Calculated properties

| Crystal | Space group | System | Functional | Electron affinity [eV] |
|---|---|---|---|---|
| CdInAlO4 | R3m | (11-20)-oriented surface, t_film = 8.4 Å | DFT (PBE) | 4.68 |